Crystal & Symmetry & Functional & Aggregate shear-wave velocity V_S [km s⁻¹] & Debye temperature Θ_D from the average sound velocity [K] \\
\hline
Np2Rh2Zn & P4/mbm & GGA-PBEsol & 1.528 & 193.8 \\